compound  system  functional  remark  result
reaction Ir(C2H4)2(acac)* → Ir(CH3C(O)CC(CH3)O)(C2H4)2* + H* on Ir(211) precovered with 6.6 CH3 per nm²  1.82 nm² cell, acac: acetylacetonate  RPBE//rev-vdW-DF2  the barrier may be far too high, as the path may not begin at the reactant's lowest pose; DFT didn't follow the whole path; the reactant is unbound in this method, so this means little  activation barrier from the adsorbed reactant 4.15 eV
elementary step Hf(NH2)F3* → Hf(NH)F3* + H* at the Hf/N-terminated (100) surface of HfN  -  optB88-vdW//rev-vdW-DF2  the same calculation in rev-vdW-DF2 missed its lab check; the barrier may be too low, as DFT didn't follow the whole path  activation barrier from the adsorbed reactant 1.00 eV
the reaction Ru(cod)(CO)3* → Ru(cod)(CO)2* + CO* on Ru(0001) precovered with 7.5 O per nm²  1.59 nm² cell, cod: 1,5-cyclooctadiene  r²SCAN+rVV10//rev-vdW-DF2  the same calculation in rev-vdW-DF2 missed its lab check on clean surfaces' barriers; a ligand is bound by another atom than usual; the barrier may be far too high, as the path may not begin at the reactant's lowest pose  activation barrier from the adsorbed reactant 0.54 eV
loss of one Cl atom from adsorbed AlHCl to the surface, forming AlH* and Cl*, on Al-terminated NiAl(100)  -  rev-vdW-DF2  this method missed its lab check; an earlier saddle may be higher  activation barrier from the adsorbed reactant 0.23 eV
dissociation of adsorbed SiH3Cl into adsorbed SiH2Cl and adsorbed H on the Si-terminated (011) surface of PtSi (b < a < c setting) precovered with 6.3 Cl per nm²  surface cell area 1.58 nm²  RPBE//rev-vdW-DF2  the reactant is unbound in this method, so this means little  activation barrier from the adsorbed reactant 1.33 eV
reaction H2* → 2 H* on Si-terminated NiSi2(111) precovered with 15.6 Si per nm²  surface cell area 1.15 nm²  RPBE//rev-vdW-DF2  -  activation barrier from the adsorbed reactant 1.14 eV; reverse activation barrier from the separately adsorbed products 1.26 eV; energy of the transition state relative to the gas-phase reactant 1.15 eV; energy of the transition state less that on the clean surface, both relative to the gas 0.22 eV
Al(CH3)2Cl* dissociation to Al(CH3)2* + Cl* over Al-precovered, Al-terminated RuAl(100) (14.9 adatoms/nm²)  surface cell area 1.07 nm²  rev-vdW-DF2  this method missed its lab check on clean surfaces' barriers; the layer is metastable  activation barrier from the adsorbed reactant 0.28 eV; energy of the transition state relative to the gas-phase reactant -0.92 eV; energy of the transition state less that on the clean surface, both relative to the gas 0.32 eV
reaction CO* → C* + O* on Si-terminated HfSi(210) (axes b < c < a)  -  optB88-vdW//rev-vdW-DF2  the same calculation in rev-vdW-DF2 missed its lab check; the surface itself rearranges  activation barrier from the adsorbed reactant 1.40 eV; energy of the transition state relative to the gas-phase reactant 0.01 eV
Si2H6* → 2 SiH3* step on MoSi2(112) (tetragonal, Si-terminated) at an Br precoverage of 6.5 atoms per nm²  surface cell area 1.24 nm²  rev-vdW-DF2  this method missed its lab check on clean surfaces' barriers; the surface itself rearranges; the layer has a lower arrangement that the search missed; DFT didn't follow the whole path  activation barrier from the adsorbed reactant 1.72 eV
dissociation of adsorbed Rh(CH2CHCH2)(CO)2 into adsorbed Rh(CH2CHCH)(CO)2 and H on CO-precovered Rh(211) (7.5 CO per nm²)  surface cell area 1.07 nm²  r²SCAN+rVV10//rev-vdW-DF2  the same calculation in rev-vdW-DF2 missed its lab check on clean surfaces' barriers; the layer rearranges into a higher form than its reference, and a lower one may exist; the barrier may be too high, as the path starts above the reactants' lowest state; the slab's lower magnetic state isn't used  activation barrier from the adsorbed reactant 0.88 eV
reaction Cu(CH3CH(CH2)CH3)* → Cu(CH3C(CH2)CH3)* + H* on Al/Cu-terminated θ-CuAl2(101)  -  optB88-vdW//rev-vdW-DF2  the same calculation in rev-vdW-DF2 missed its lab check; a bond is so stretched that an adsorbate may be little more than its pieces  activation barrier from the adsorbed reactant 0.86 eV
the reaction H2* → 2 H* on Si-terminated tetragonal WSi2(112) precovered with 9.6 Cl per nm²  1.24 nm² cell  rev-vdW-DF2  this method missed its lab check on clean surfaces' barriers; a stray imaginary mode, so a lower structure may lie near; the surface itself rearranges; the layer rearranges into a lower form than its reference; the barrier may be far too high, as the path may not begin at the reactant's lowest pose; the saddle has no imaginary mode on a rigid slab; counts from the reactant's rearranged layer; the search may have missed a lower arrangement of the layer; may include a further rebuilding of the surface; DFT didn't follow the whole path  activation barrier from the adsorbed reactant 0.64 eV